Computed values

crystal	case	functional	remark	result
clean (100) surface of TiN	reaction MoO2(acac)2 → C10H13MoO6* + H* (by C-H scission, with the H going to the surface's N; MoO2(acac)2 = bis(acetylacetonato)dioxomolybdenum), 1.78 nm² of surface per supercell	r2SCAN+rVV10	this method missed its lab check on barriers; crowded by its periodic images; the adsorbed molecule has a nearly broken bond	activation barrier (from the adsorbed state) 1.09 eV
OH-covered m-HfO2(-111) (terminal hydroxyls: 2.3 nm⁻², bridging hydroxyls: 2.3 nm⁻²)	reaction O-H* + MoO2Cl2 → O-MoO2Cl* + HCl at a full inhibitor layer of butanethiol (bound by BuSH + OH* → C4H9S* + H2O; 3.8 per nm²), 1.31 nm² of surface per supercell	r2SCAN+rVV10	not checked against measurements; from a constrained structure, not a true saddle; the inhibitors move aside, over an unknown barrier; the products lie above the transition state	transition-state energy (relative to the separated reactants) 0.13 eV; shift of the transition-state energy by the inhibitor (inhibited less uninhibited surface, each at its best site) 2.13 eV
model Ru native oxide: disordered RuO2 overlayer on Ru(0001), 3.8 OH per nm²	reaction Ru(tmm)(CO)3 → Ru(tmm)(CO)2* + CO (Ru(tmm)(CO)3 = tricarbonyl(trimethylenemethane)ruthenium) at a full inhibitor layer of acetylacetone (enol) (bound by Hacac + OH* → C5H7O2* + H2O; 2.5 per nm²), 1.57 nm² of surface per supercell	optB88-vdW//r2SCAN+rVV10	not checked against measurements; its electronic state is in doubt; one patch of a glass that a learned potential made	reaction energy (from the separated reactants to the separated products) -0.25 eV
bare Cu(100) surface	reaction Hf(NMe2)4 → Hf(NMe2)3* + NMe2* (Hf(NMe2)4 = tetrakis(dimethylamido)hafnium) at a full inhibitor layer of aniline (bound by aniline → C6H6N* + ½ H2; 3.9 per nm²), 1.01 nm² of surface per supercell	rev-vdW-DF2//r2SCAN+rVV10	not checked against measurements; the inhibitors move aside, over an unknown barrier	reaction energy (from the separated reactants to the adsorbed products) 1.12 eV
Cu2O(100) with 5.6 bridging OH per nm² (a model of copper's native oxide), carrying the product of O-H* + WF6 → O-WF5* + HF	reaction WF5* + H2 → WHF4* + HF, surface cell area 1.43 nm², p = 10 Pa	transition-state theory on HSE06-D3(BJ)//r2SCAN+rVV10	not checked against measurements; the path was followed in a higher electronic state	Arrhenius activation energy of the reaction from the adsorbed state (250 °C) 1.59 eV; log10 of the rate constant of the reaction from the adsorbed state in s⁻¹ (250 °C) -5.2; log10 of the reverse rate constant in s⁻¹ (250 °C) 10.9; log10 of the reaction probability per collision (250 °C) -17.9
bare W(110) surface	reaction [C6H5O]* + HfCl4 → Cl* + [C6H5O]HfCl3* at a full inhibitor layer of phenol (bound by phenol → C6H5O* + ½ H2; 2.7 per nm²), 1.48 nm² of surface per supercell	r2SCAN+rVV10	not checked against measurements	reaction energy (from the separated reactants to the adsorbed products) -1.52 eV
H-terminated Si(110) (one H per top-layer Si atom)	reaction Si-H* + MoCl5 → Si-MoCl4* + HCl, surface cell area 1.25 nm², p = 10 Pa	transition-state theory on HSE06-D3(BJ)//r2SCAN+rVV10	r2SCAN+rVV10 missed its lab check on sticking probabilities; a spin crossing wasn't calculated; its electronic state is in doubt	Arrhenius activation energy of the reaction from the adsorbed state (250 °C) 0.64 eV; log10 of the rate constant of the reaction from the adsorbed state in s⁻¹ (250 °C) 8.9; log10 of the reaction probability per collision (250 °C) -4.5
a-Al2O3 (7.2 OH/nm²)	reaction O-H* + WOCl4 → O-WOCl3* + HCl at a full inhibitor layer of (dimethylamino)trimethylsilane (bound by SiMe3(NMe2) + H* → SiC3H9* + C2H7N; 2.7 per nm²), less one molecule per cell,, surface cell area 1.11 nm², p = 10 Pa	transition-state theory on HSE06-D3(BJ)//r2SCAN+rVV10	not checked against measurements; one patch of a glass that a learned potential made; the slab has a lower form; with estimated vibrations	log10 of the net rate per site in s⁻¹, ignoring competing reactions (250 °C) 4.1; log10 of the net rate per site in s⁻¹, ignoring competing reactions (400 °C) 4.0; log10 of the net rate per site in s⁻¹, ignoring competing reactions (550 °C) 4.0
β-Si3N4(0001) with 6.0 OH and 6.0 NH per nm², carrying the product of O-H* + Mo(NMe2)4 → O-Mo(NMe2)3* + HNMe2	reaction Mo(NMe2)3* + H2 → MoH(NMe2)2* + HNMe2, surface cell area 1.50 nm², p = 10 Pa	transition-state theory on r2SCAN+rVV10	not checked against measurements; a bond of the adsorbed molecule is much longer than in the gas; the precursor's own reaction is doubtful; the slab has a lower form	log10 of the net rate per site in s⁻¹, ignoring competing reactions (150 °C) -10.5; log10 of the net rate per site in s⁻¹, ignoring competing reactions (250 °C) -8.0; log10 of the net rate per site in s⁻¹, ignoring competing reactions (350 °C) -6.3; log10 of the net rate per site in s⁻¹, ignoring competing reactions (450 °C) -5.1
amorphous SiO2 with 4.1 OH per nm²	reaction O-[C3H9Si]* + Ru(EtCp)(NC4H4) → O-Ru(NC4H4)* + [C3H9Si]EtCp (Ru(EtCp)(NC4H4) = (ethylcyclopentadienyl)(pyrrolyl)ruthenium) at a full inhibitor layer of (dimethylamino)trimethylsilane (bound by SiMe3(NMe2) + H* → SiC3H9* + C2H7N; 2.8 per nm²), 1.45 nm² cell, gas at 10 Pa	transition-state theory on rev-vdW-DF2//r2SCAN+rVV10	not checked against measurements; from a constrained structure, not a true saddle; one patch of a glass that a learned potential made; the final products' energy is unknown; the slab has a lower form; with estimated vibrations	log10 of the net rate per site in s⁻¹, ignoring competing reactions (150 °C) -50.4; log10 of the net rate per site in s⁻¹, ignoring competing reactions (250 °C) -41.2; log10 of the net rate per site in s⁻¹, ignoring competing reactions (350 °C) -34.9
bare Mo(110)	reaction [C4H9S]* + MoO2Br2 → Br* + [C4H9S]MoO2Br* at a full inhibitor layer of butanethiol (bound by BuSH → C4H9S* + ½ H2; 5.9 per nm²), 1.54 nm² cell	optB88-vdW//r2SCAN+rVV10	not checked against measurements; other bonds change too	reaction energy (from the separated reactants to the adsorbed products) -1.78 eV; reaction energy (from the separated reactants to the separated products) 2.55 eV
bare Ru(0001) surface	bis(cyclopentadienyl)cobalt adsorbed on a full inhibitor layer of aniline (bound by aniline → C6H6N* + ½ H2; 1.9 per nm²), 1.57 nm² of surface per supercell	rev-vdW-DF2//r2SCAN+rVV10	not checked against measurements	molecular adsorption energy (negative if bound) -0.96 eV
bare TaN(100), cubic phase, distorted	reaction MoO2Cl2 → MoOCl2* + O* at a full inhibitor layer of aniline (bound by aniline → C6H6N* + ½ H2; 3.9 per nm²), surface cell area 1.54 nm², p = 10 Pa	transition-state theory on rev-vdW-DF2//r2SCAN+rVV10	not checked against measurements; from a constrained structure, not a true saddle; its electronic state is in doubt; other bonds change too; the adsorbed precursor is ionized, so this holds only at about one per cell; the ideal slab's distortion is peculiar to this cell; with estimated vibrations	Arrhenius activation energy of the reaction from the adsorbed state (400 °C) 0.39 eV; log10 of the rate constant of the reaction from the adsorbed state in s⁻¹ (400 °C) 6.9
Si(100)-(2×1), with one NH2 and one H on each dimer, and every NH2 on the same side of the row versus amorphous SiO2 with 4.1 OH per nm²	initial uptake of bis(cyclopentadienyl)ruthenium with no inhibitor, P_prec = 10 Pa	transition-state theory on r2SCAN+rVV10 (no better than guessing on published processes)	this method missed its lab check on sticking probabilities; first steps on ideal surfaces, not a film's selectivity; one patch of a glass that a learned potential made; the slab has a lower form; this approach missed its lab check on selectivity; uptake on nitrided Si may be too high	log10 of the uptake rate on nitrided Si over that on SiO2 (150 °C) -4.2; log10 of the uptake rate on nitrided Si over that on SiO2 (250 °C) -4.0; log10 of the uptake rate on nitrided Si over that on SiO2 (350 °C) -3.9
bare NiSi(010), in the setting Pnma, whose b is the shortest axis	reaction Hf(NMe2)4 → C8H23HfN4* + H* (by C-H scission; Hf(NMe2)4 = tetrakis(dimethylamido)hafnium) at a full inhibitor layer of butanethiol (bound by BuSH → C4H9S* + H*; 4.4 per nm²), 1.13 nm² cell, gas at 10 Pa	transition-state theory on rev-vdW-DF2//r2SCAN+rVV10	not checked against measurements; the slab has a lower form; with estimated vibrations	log10 of the reaction probability per collision (250 °C) -32.1
bare Cu(111) versus α-cristobalite SiO2(101) with 4.9 NH2 per nm²	initial uptake of tetrakis(ethylmethylamido)hafnium with no inhibitor, P_prec = 10 Pa	transition-state theory on r2SCAN+rVV10 (no better than guessing on published processes)	this method missed its lab check on sticking probabilities; first steps on ideal surfaces, not a film's selectivity; the slab has a lower form; this approach missed its lab check on selectivity; uptake on Cu(111) may be too high	log10 of the uptake rate on Cu(111) over that on aminated cristobalite (150 °C) 3.2; log10 of the uptake rate on Cu(111) over that on aminated cristobalite (250 °C) 4.4; log10 of the uptake rate on Cu(111) over that on aminated cristobalite (350 °C) 5.1